First-principles data

With r2SCAN, we obtain for Sr₄Au₆AlGa (Fmm2, No. 42) (remark: doubtful: the cell and its end members may not have kept one structure) an energy of mixing from Sr2Au3Ga and Sr2Au3Al in the Pmm2 structure of -0.466 meV/atom.